We ran PBE on SnSiGe2 [#160] and found that its DOS near EF (about ±0.4 eV) is 0.082 states/eV per atom.

When the (11-20) facet of gray antimony (Sb) (8.8 Å thick film) is calculated with PBE (remark: doubtful), the DOS near EF (about ±0.2 eV) is 0.206 states/eV per atom.